Computed values

We ran PBE0 on strontium hexafluorotitanate (Fm-3m, no. 225) and found that its computed bandgap is 8.02 eV.